Relaxed structures from a DFT study of the gas-phase protolysis Ti(N(CH3)2)2Cl2 + CH3OH → Ti(N(CH3)2)(CH3O)Cl2 + HN(CH3)2

They can include metastable forms and fragments. Learned potentials proposed many of the starting structures.

A free molecule (3 C, 2 Cl, 9 H, 1 N, 1 O and 1 Ti atoms, singlet), relaxed in ωB97X-D3(BJ):
17
pbc="F F F"
Ti -0.15 1.075 -0.035
C -1.248 -0.301 2.089
H -1.504 0.762 2.232
H -2.194 -0.868 2.036
H -0.678 -0.629 2.976
N -0.468 -0.48 0.875
C -0.071 -1.842 0.585
H 0.511 -1.872 -0.347
H 0.549 -2.252 1.402
H -0.958 -2.491 0.467
C 1.494 0.903 -2.637
H 2.331 1.592 -2.445
H 1.89 -0.049 -3.025
H 0.821 1.347 -3.388
O 0.788 0.663 -1.444
Cl 0.987 2.465 1.284
Cl -2.099 1.978 -0.625

The products' complex (5 C, 2 Cl, 16 H, 2 N, 1 O and 1 Ti atoms, singlet), relaxed in ωB97X-D3(BJ):
27
pbc="F F F"
Ti 0.081 0.029 0.305
C -1.318 -1.711 2.38
H -2.073 -0.917 2.396
H -1.827 -2.682 2.228
H -0.816 -1.745 3.364
N -0.357 -1.473 1.321
C 0.632 -2.542 1.234
H 1.34 -2.368 0.411
H 0.139 -3.518 1.068
H 1.225 -2.6 2.165
C -0.182 2.311 -1.943
H -0.111 1.44 -2.607
H -1.236 2.456 -1.666
H 0.176 3.211 -2.473
N 0.596 2.058 -0.722
C 0.613 3.235 0.16
H 0.993 4.128 -0.365
H 1.248 3.027 1.031
H -0.411 3.431 0.505
Cl 2.117 0.399 1.286
Cl -1.896 1.066 0.718
C -0.113 -1.863 -1.984
H -0.666 -1.613 -2.905
H -0.758 -2.486 -1.343
H 0.787 -2.439 -2.261
O 0.26 -0.679 -1.321
H 1.556 1.846 -0.983

The reactants' complex (5 C, 2 Cl, 16 H, 2 N, 1 O and 1 Ti atoms, singlet), relaxed in ωB97X-D3(BJ):
27
pbc="F F F"
Ti -0.687 0.302 0.042
C 1.771 0.43 -1.485
H 2.224 -0.402 -2.054
H 2.573 1.143 -1.217
H 1.061 0.952 -2.144
N 1.09 -0.061 -0.304
C 1.919 -0.79 0.635
H 2.738 -0.154 1.018
H 1.317 -1.124 1.493
H 2.374 -1.681 0.162
C -2.753 -1.555 0.348
H -2.88 -2.257 1.192
H -3.169 -0.585 0.658
H -3.346 -1.915 -0.512
N -1.349 -1.428 -0.009
C -0.762 -2.675 -0.445
H 0.283 -2.522 -0.742
H -1.311 -3.083 -1.314
H -0.796 -3.434 0.359
Cl -2.074 1.165 -1.58
Cl -1.037 0.781 2.239
C 0.743 3.211 0.864
H 1.559 2.536 1.154
H 1.165 4.14 0.45
H 0.134 3.427 1.755
O -0.02 2.525 -0.129
H -0.769 3.053 -0.434
